Calculated properties

Crystal, Symmetry, Method, Average electron effective mass [m_e]
rhombohedral CaSrNCl, R3m, PBEsol, 0.55